With r²SCAN+rVV10, we obtain for the reaction Si3H8(g) + H* → Si2H5* + SiH4(g) (exchange with a surface group; the molecule's Si atom gives one of its own H atoms to the leaving group, and takes the surface's) at a surface Sn atom next to Ge on H-terminated Ge(001)-(2×1) (2.56 nm² cell) a lower bound on the transition state's imaginary frequency of 112 cm-1.

With r²SCAN+rVV10, we obtain for the reaction Sb(CH3)3(g) → Sb(CH3)2* + CH3* (dissociative adsorption; Sb(CH3)2 goes to the P atom and CH3 to the In atom) at two bonded surface atoms (bare In and bare P) on clean (110)-oriented InP surface (1.47 nm² cell) (remark: so low a frequency is only rough) a lower bound on the transition state's imaginary frequency of 188 cm-1.

Calculations on the etch step (*Ge)2(*GeH)Ge(OH) + HF(g) → (*Ge)2GeF(OH) + *GeH2 (HF breaking the Ge-Ge dimer bond) on OH/H-terminated Ge(100)-(2×1) (one of each per dimer, all OH on one side of the row) (at the Ge that starts bonded to O at 1.80, Ge at 2.44, Ge at 2.45 and Ge at 2.51 Å, whose 2.51 Å bond breaks, 1.28 nm² cell) with r²SCAN+rVV10 (remark: so low a frequency is only rough) yield a lower bound on the transition state's imaginary frequency of 141 cm-1.

Calculations on the reaction AlMe2* → AlMe* + Me* (further dissociation; following AlMe3 → AlMe2* + Me*; the grafted Al is bonded to two O of the surface) on bare monoclinic HfO2(-111) (1.31 nm² cell) with r²SCAN+rVV10 (remark: so low a frequency is only rough) yield a lower bound on the transition state's imaginary frequency of 141 cm-1.

Calculations on the reaction N-GaEt2* + NH3 + NH3 → N-GaEt(NH2)* + C2H6 + NH3 (co-reactant's ligand exchange; following N-H* + GaEt3 → N-GaEt2* + C2H6; the grafted Ga is bonded to one N and one NH2 of the surface) on β-Si3N4(0001) with 6.0 NH2 and 6.0 NH per nm² (1.50 nm² cell) with r²SCAN+rVV10 yield a lower bound on the transition state's imaginary frequency of 1133 cm-1.